DFT results

bare Ru(0001), C atom (bonded to H and C, and to 3 Ru of the surface; one of 2 alike) of intact adsorbed C2H2, coverage 0.99 per nm²
functional: RPBE ΔSCF on r2SCAN+rVV10 geometries
remark: not checked against measurements
core-level C 1s binding-energy shift (relative to C bonded to H and C in gaseous C2H2, after adding the adsorbate-free surface's work function): -2.51 eV

OH-terminated α-cristobalite SiO2(101) bearing 4.9 single Si–OH groups per square nanometer, C atom (in C4H11NSi; bonded to 3 H and N) of the adsorbed product of the step O-SiMe2(NMe2)* + H → O-SiMe2(NMeCH2)* + H2 (earlier: SiMe2(NMe2)2 binds at O-H and loses NMe2 as HNMe2), coverage 0.61 per nm²
functional: r2SCAN ΔSCF on r2SCAN+rVV10 geometries
remark: not checked against measurements; the product may have lower forms
core-level C 1s binding-energy shift (relative to C bonded to 3 H and N in gaseous SiMe2(NMe2)2): 0.25 eV
initial-state part of the C 1s shift (relative to C bonded to 3 H and N in gaseous SiMe2(NMe2)2): 0.84 eV
final-state (screening) part of the C 1s shift (relative to C bonded to 3 H and N in gaseous SiMe2(NMe2)2): -0.59 eV

amorphous HfO2 with 6.7 OH groups/nm², C atom (bonded to 2 H, N and C; one of 3 alike) of intact adsorbed NEt3, coverage 0.84 per nm²
functional: r2SCAN ΔSCF on r2SCAN+rVV10 geometries
remark: not checked against measurements; one small patch, and a learned potential made the glass
core-level C 1s binding-energy shift (relative to C bonded to 2 H, N and C in gaseous NEt3): -1.00 eV
initial-state part of the C 1s shift (relative to C bonded to 2 H, N and C in gaseous NEt3): 0.29 eV
final-state (screening) part of the C 1s shift (relative to C bonded to 2 H, N and C in gaseous NEt3): -1.29 eV

bare Si(100), with buckled dimers (p(2×2)), C atom (bonded to H and 2 C, and to Si of the surface; one of 2 alike) of intact adsorbed thiophene, coverage 0.85 per nm²
functional: PBEsol ΔSCF on r2SCAN+rVV10 geometries
remark: not checked against measurements
core-level C 1s binding-energy shift (relative to C bonded to H and 2 C in gaseous thiophene): -1.20 eV

pristine molybdenum (110) substrate, C atom (in C3H9Si; bonded to 3 H and Si) of reacted SiMe3Cl (split into C3H9Si (on Mo) and Cl (on Mo)), coverage 0.89 per nm²
functional: r2SCAN ΔSCF on r2SCAN+rVV10 geometries
remark: not checked against measurements; other products may be lower
core-level C 1s binding-energy shift (relative to C bonded to 3 H and Si in gaseous SiMe3Cl, after adding the adsorbate-free surface's work function): -1.70 eV
initial-state part of the C 1s shift (relative to C bonded to 3 H and Si in gaseous SiMe3Cl, after adding the adsorbate-free surface's work function): 0.64 eV
final-state (screening) part of the C 1s shift (relative to C bonded to 3 H and Si in gaseous SiMe3Cl, after adding the adsorbate-free surface's work function): -2.34 eV

hydroxylated α-Al2O3(0001) (15.3 bridging OH/nm²), C atom (in C12H30HfN3; bonded to 3 H and C; one of 6 alike) of the adsorbed product of the step O-H* + Hf(NEt2)4 → O-Hf(NEt2)3* + HNEt2, coverage 0.73 per nm²
functional: PBEsol ΔSCF on r2SCAN+rVV10 geometries
remark: not checked against measurements; the product may have lower forms
core-level C 1s binding-energy shift (relative to C bonded to 3 H and C in gaseous Hf(NEt2)4): -1.25 eV